DFT results

## V4W3Cr (P4/mmm), v_V (q = 0) (14-fold site), 32 atoms per supercell
hybrid DFT (HSE06) results
density of states within about 0.4 eV of the Fermi level: 0.730 states/eV per atom

## RuCu2O5 (C2/m)
optPBE-vdW results
density of states within about 0.4 eV of the Fermi level: 0.581 states/eV per atom

## La6CN2O3 (C2/m)
HSE12s results
density of states within about 0.4 eV of the Fermi level: 0.206 states/eV per atom

## Ag5In (R3m), Mg_In, 1 of 4 replaced
DFT-PBEsol results
remark: doubtful
density of states within about 0.4 eV of the Fermi level: 0.266 states/eV per atom

## MoAl5 (P6_322)
r²SCAN+D3(BJ) results
density of states within about 0.4 eV of the Fermi level: 0.172 states/eV per atom

## Hf3GeCN (P-3m1)
optPBE-vdW results
density of states within about 0.4 eV of the Fermi level: 0.318 states/eV per atom

## PtIn2 (Fm-3m), Sb_Pt, 1 of 8 replaced
DFT-PBEsol results
density of states within about 0.4 eV of the Fermi level: 0.346 states/eV per atom

## CrRu6Pd2 (Immm)
DFT (r2SCAN) results
density of states within about 0.4 eV of the Fermi level: 0.992 states/eV per atom